Computed values

DFT-r2SCAN gives hydrogen interstitial defect in amorphous In-Ga-Zn oxide of metal composition In:Ga:Zn = 1:2:1 (charge state +1, hydroxyl group, bonds O–Ga 1.87 Å, O–In 2.21 Å, O–Zn 2.30 Å, nearest H···O contact 2.11 Å) (remark: a learned potential made the glass; this method's wavenumbers just missed their lab check) a harmonic ν(O-H) of 3539 1/cm, an O–H bond distance of 0.977 Å and a QB(H) of 0.62 e.
r2SCAN-D4//ωB97X-D3(BJ) gives the splitting of a free SiClBrI2 molecule into neutral SiClBrI and I fragments (remark: not checked against measurements) a bond cleavage energy at 0 K of 2.81 eV.
r2SCAN+rVV10 gives the reaction [C4H9S]* + Hf(NEtMe)4 → NEtMe* + [C4H9S]Hf(NEtMe)3* (Hf(NEtMe)4 = tetrakis(ethylmethylamido)hafnium) at a full inhibitor layer of butanethiol (bound by BuSH → C4H9S* + ½ H2; 6.1 per nm²), less one molecule per cell, on bare Cu(111) surface (1.48 nm² surface unit cell) (remark: not checked against measurements; a product has no bond to the surface, and might desorb; a surface atom is drawn up, over an unknown barrier; the separated products may be too high) an overall reaction energy, separated reactants to separated products of 4.03 eV.
rev-vdW-DF2//r2SCAN+rVV10 predicts that tricarbonyl(trimethylenemethane)ruthenium adsorbed on a full inhibitor layer of aniline (bound by aniline + OH* → C6H6N* + H2O; 2.3 per nm²), less one molecule per cell, on m-ZrO2(-111) hydroxylated with 4.5 bridging OH nm⁻² (1.33 nm² surface unit cell) (remark: not checked against measurements) has an E_ads of the molecule (negative = bound) of -0.80 eV.
optB86b-vdW predicts that a 5-layer stack of MoS2 in AbA CaC AcA CaC AcA stacking (bottom-up stacking notation, uppercase anions) (remark: not checked against measurements) has a lattice parameter fixed to that of the isolated monolayer of 3.161 Å, a per-interface interlayer cohesive energy of 25.31 meV/Å^2, an electrostatic potential of the top vacuum region relative to the bottom one of 58.1 mV and an out-of-plane 2D polarization (positive upward) of 0.514 pC/m.
r2SCAN on HSE06 geometries predicts that N-site Ge (Ge_{N}) in wurtzite gallium(III) nitride (charge +1, spin 1, about C3v symmetry, nucleus: Ga with 4 N at 1.94 to 1.96 Å, 3.75 Å from the atom with the most spin, mean of 3 alike) (remark: the isotropic part lacks core polarization; in a test radical the isotropic part was over 25% off the all-electron value) has an isotropic hf interaction constant a of ⁶⁹Ga of -9.66 MHz and a ⁶⁹Ga anisotropic hyperfine parameter b (A∥ = a + 2b) of 0.28 MHz.
PBE0-D3(BJ)//ωB97X-D3(BJ) predicts that gaseous GaCl(PH3) (name: chloro(phosphine)gallium) (remark: not checked against measurements) has a vertical ionization energy of 8.94 eV, an adiabatic ionization potential of 8.17 eV, a vertical EA of 0.13 eV, an adiabatic electron affinity Eea of 0.26 eV and a vertical electron detachment energy of the anion of 0.39 eV.
LAK with a full core hole on r2SCAN geometries gives an O atom (of a hydroxyl; neighbours In at 2.09 Å (which has 6 O), In at 2.15 Å (6 O); H at 1.002 Å; 1.0 Å from the defect) at interstitial H (charge +1; as a hydroxyl; nearest metals In at 2.5 Å, In at 2.5 Å, In at 3.0 Å, In at 3.0 Å and In at 3.0 Å) in amorphous In-Ga-Zn oxide (In:Ga:Zn = 5:1:3) (1 eV broadening, energy scale calibrated to ZnO's measured peak) (remark: not checked against measurements; a learned potential made the glass) an O K-edge absorption intensity at the top of peak 1 of 3 (as a cross section) of 0.71 Mb, an oxygen K-edge photoabsorption cross section at peak 2 of 3 of 1.07 Mb and a maximum cross-section of the 3rd of 3 peaks in the O K-edge absorption spectrum of 1.19 Mb.